DFT results

We ran DFT (PBEsol) on MgZnGa in P-6m2 and found that its lowest zone-center optical phonon frequency (negative if imaginary) is 79.93 1/cm. We ran DFT (PBEsol) on Ti2RhN in R-3m and found that its formation energy is -1.28 eV/atom.